Q: What does RPBE on r2SCAN geometries give for Cu solute in W₂C (tungsten hemicarbide) (#162) (chemical potentials bounded by the elemental phases or spontaneous vacancy formation, competing compounds not considered) (remark: the same calculation in r2SCAN missed its lab check)?
A: The equilibrium activation energy Q for diffusion via W vacancies in the W-rich limit, measured from its lowest-energy site is 4.03 eV and the equilibrium activation energy for diffusion by the W vacancy mechanism, relative to its most stable site (C-rich limit) is 3.97 eV.

Q: What does optB86b-vdW on r2SCAN geometries give for Ru solute in WC (tungsten monocarbide) (#187) (chemical potentials bounded by the elemental phases or spontaneous vacancy formation, competing compounds not considered) (remark: the same calculation in r2SCAN missed its lab check)?
A: The equilibrium activation energy Q for diffusion via W vacancies in the W-rich limit, measured from its lowest-energy site is 10.33 eV and the equilibrium activation energy for diffusion by the W vacancy mechanism, relative to its most stable site (C-rich limit) is 9.84 eV.

Task: estimate the optB86b-vdW on r2SCAN geometries result for Mo solute in WSi₂ (tungsten silicide) (#139) (chemical potentials bounded by the elemental phases or spontaneous vacancy formation, competing compounds not considered) (remark: the same calculation in r2SCAN missed its lab check; may not be converged with the cell's size; this route is in doubt).
Answer: equilibrium activation energy Q for diffusion via W vacancies in the W-rich limit, measured from its lowest-energy site 9.57 eV and equilibrium activation energy for diffusion by the W vacancy mechanism, relative to its most stable site (Si-rich limit) 8.65 eV